[MACE-MPA-0 (machine-learned potential)] LaTiO2Se [P4/mmm]: bulk modulus B = 136 GPa
[PBE+D3(BJ)] Ge2N2O [Imm2]: bulk modulus B = 70 GPa